Calculated properties

Task: estimate the hybrid DFT (HSE06) result for Ba2As (I4/mmm) (+3% biaxial strain in the (100) plane, other dimensions held) (remark: without LO-TO splitting).
Answer: highest Γ-point phonon frequency 122 cm-1

Task: estimate the N12 result for InGa3As3N (Pm) (+3.6% uniaxial strain along [001]).
Answer: softest optical mode frequency at q = 0 (negative if unstable) 53.80 cm-1